Task: estimate the r²SCAN+rVV10 result for CeGaTe2 [P21/m].
Answer: CBM effective mass 2.50 m_0

Task: estimate the r²SCAN+rVV10 result for C<sub>11</sub>H<sub>5</sub>N<sub>3</sub>O<sub>4</sub> [No. 2].
Answer: CBM effective mass 6.20 m_0

Q: What does r2SCAN give for the yttrium beryllium arsenide YBe<sub>3</sub>As<sub>3</sub> [No. 148]?
A: The CBM effective mass is 0.46 m_0.

Q: What does r²SCAN+rVV10 give for CsRbSrI4 [I4mm]?
A: The CBM effective mass is 0.42 m_0.

Task: estimate the r2SCAN result for Tl2Pt3SnS6 [P-3m1].
Answer: CBM effective mass 0.41 m_0

Task: estimate the r2SCAN result for monoclinic Pr<sub>2</sub>Ti<sub>2</sub>O<sub>7</sub>.
Answer: CBM effective mass 2.30 m_0

Task: estimate the r²SCAN+rVV10 result for C<sub>18</sub>H<sub>24</sub>Br<sub>4</sub>I<sub>2</sub>S<sub>8</sub> [No. 12].
Answer: CBM effective mass 4.30 m_0

Task: estimate the r²SCAN+U result for the gallium chromium fluoride GaCrF<sub>4</sub> [No. 15].
Answer: CBM effective mass 2.00 m_0

Q: What does r²SCAN+rVV10 give for the barium gallium antimonide BaGa<sub>2</sub>Sb<sub>2</sub> [No. 62]?
A: The CBM effective mass is 0.35 m_0.

Q: What does r2SCAN give for CaMn2PN [Cmcm]?
A: The CBM effective mass is 1.10 m_0.

Task: estimate the r2SCAN result for K2La(NO3)5·2H2O [Fdd2].
Answer: CBM effective mass 19.00 m_0

Task: estimate the r2SCAN result for the gold aluminum sulfide AuAlS<sub>2</sub> [No. 166].
Answer: CBM effective mass 0.33 m_0

Task: estimate the r2SCAN result for NaSeO<sub>2</sub>Cl [No. 11].
Answer: CBM effective mass 0.56 m_0

Q: What does r2SCAN give for Sn(SeO<sub>3</sub>)<sub>2</sub> [No. 205]?
A: The CBM effective mass is 0.44 m_0.

Task: estimate the r2SCAN result for the copper aluminum selenide CuAl<sub>3</sub>Se<sub>5</sub> [No. 1].
Answer: CBM effective mass 0.21 m_0

Q: What does r²SCAN+rVV10 give for C<sub>10</sub>H<sub>16</sub>N<sub>4</sub>O<sub>7</sub>Zn [No. 2]?
A: The CBM effective mass is 5.80 m_0.